Computed values

triclinic tricalcium aluminate (space group No. 1) | r²SCAN | elastic shear modulus: 32 GPa | modulus of elasticity: 84 GPa; vs expt.: Ca3Al2O6 (Pa-3): Young's modulus = 145 GPa
SrAgSb (space group P63/mmc), (10-11) surface | r²SCAN | ionization potential: 2.9 eV